First-principles data

formula & symmetry & theory & remark & result \\
\hline
AgCu₂PO₄ & #2 & r2SCAN+rVV10 & - & maximum on-site magnetic moment 0.71 μB; μ_0M 0.01 T; magnitude of the spin polarization at the Fermi level 25 %; magnetic energy difference ΔE = E_other − E_FM (lowest-energy other order) -11 meV per magnetic atom \\
Co₂Sb₂O₅ & #55 & r2SCAN+U+rVV10 & - & maximum on-site magnetic moment 2.50 μB; μ_0M 0.00 T; magnetic energy difference ΔE = E_other − E_FM (lowest-energy other order) -24 meV per magnetic atom \\
Sr3VO5 & P4/nmm & r2SCAN+U & the magnetic order is undecided & maximum on-site magnetic moment 0.81 μB; μ_0M 0.00 T; magnitude of the spin polarization at the Fermi level 0.00 %; magnetic energy difference ΔE = E_other − E_FM (lowest-energy other order) 0.0 meV per magnetic atom \\
MoCrAl2Ge2 & C2 & r²SCAN & - & maximum on-site magnetic moment 2.46 μB; μ_0M 0.27 T; magnitude of the spin polarization at the Fermi level 100 %; magnetic energy difference ΔE = E_other − E_FM (lowest-energy other order) 97 meV per magnetic atom \\
Ni₆FeO₇ & #194 & r2SCAN+U & - & maximum on-site magnetic moment 3.46 μB; μ_0M 0.00 T; magnetic energy difference ΔE = E_other − E_FM (lowest-energy other order) -101 meV per magnetic atom \\
ordered CrMn₂Ge₀.₅Si₀.₅C & #121 & r²SCAN & - & maximum on-site magnetic moment 2.31 μB; μ_0M 0.00 T; magnitude of the spin polarization at the Fermi level 0.00 %; magnetic energy difference ΔE = E_other − E_FM (lowest-energy other order) -47 meV per magnetic atom \\
Co₁₁Pt₄Ge & #139 & r²SCAN & - & maximum on-site magnetic moment 2.07 μB; μ_0M 1.29 T; magnitude of the spin polarization at the Fermi level 74 %; magnetic energy difference ΔE = E_other − E_FM (lowest-energy other order) 91 meV per magnetic atom \\
HoCr₂O₅ & #2 & r2SCAN+U & 4f moments left out & maximum on-site magnetic moment 2.44 μB \\
RuIrTeO₆ & #4 & r2SCAN+rVV10 & - & maximum on-site magnetic moment 0.64 μB; μ_0M 0.00 T; magnitude of the spin polarization at the Fermi level 0.00 % \\
ZnNi₄O₈ & #166 & r2SCAN+U & - & maximum on-site magnetic moment 1.68 μB; μ_0M 0.00 T; magnetic energy difference ΔE = E_other − E_FM (lowest-energy other order) -11 meV per magnetic atom \\
Mn2Os2O7 & I4122 & r²SCAN & - & maximum on-site magnetic moment 4.16 μB; μ_0M 0.00 T; magnetic energy difference ΔE = E_other − E_FM (lowest-energy other order) -137 meV per magnetic atom \\
Fe5CoSn2 & Amm2 & r²SCAN & - & maximum on-site magnetic moment 2.79 μB; μ_0M 1.56 T; magnitude of the spin polarization at the Fermi level 12 %; magnetic energy difference ΔE = E_other − E_FM (lowest-energy other order) 42 meV per magnetic atom \\
Ba3Mn3O7 & Cc & HSE & - & maximum on-site magnetic moment 3.81 μB; μ_0M 0.00 T; magnetic energy difference ΔE = E_other − E_FM (lowest-energy other order) -69 meV per magnetic atom \\
CuAl₃O₆ & #33 & r²SCAN & - & maximum on-site magnetic moment 1.03 μB; μ_0M 0.00 T; magnetic energy difference ΔE = E_other − E_FM (lowest-energy other order) -4 meV per magnetic atom \\
BaPbCr₂O₅ & #123 & r2SCAN+U & - & maximum on-site magnetic moment 2.29 μB; μ_0M 0.00 T; magnitude of the spin polarization at the Fermi level 0.00 %; magnetic energy difference ΔE = E_other − E_FM (lowest-energy other order) -55 meV per magnetic atom \\
FeO₃ & #12 & r2SCAN+U & - & maximum on-site magnetic moment 3.84 μB; μ_0M 0.00 T; magnetic energy difference ΔE = E_other − E_FM (lowest-energy other order) -66 meV per magnetic atom \\